Simulation summary

full-Heusler MnNi₂Sb (111); r2SCAN; work function φ: 4.85 eV
Sc3Bi2Te (I4/mmm), (001) surface; r2SCAN; work function φ: 3.83 eV
Ga₂CaP₂ (101̄0) (P6₃/mmc, no. 194); r²SCAN+rVV10; work function φ: 3.58 eV
TaTi₄C₄ (001) (I4/m, no. 87); r2SCAN; work function φ: 3.89 eV
CaIr2GaSi (P4/nmm), (112) surface; r2SCAN; work function φ: 4.22 eV
AlTiHf (101̄2) (P6₃/mmc, no. 194); r2SCAN; work function φ: 3.97 eV
MoV₆ (64̄2̄1) (R3̄, no. 148); r2SCAN; work function φ: 3.78 eV
Co₂Sc₇Te₂ (010) (Imm2, no. 44); r2SCAN; work function φ: 3.82 eV
Cu₂Te₃ (010) (Pmma, no. 51); r2SCAN; work function φ: 4.94 eV
Cd₇Pt₄Sr₃ (010) (Immm, no. 71); r2SCAN; work function φ: 3.58 eV
ZnCa₃O (130) (Imma, no. 74); r2SCAN; work function φ: 2.67 eV
CuHf₅Sb₃ (213̄0) (P6₃/mcm, no. 193); r2SCAN; work function φ: 4.10 eV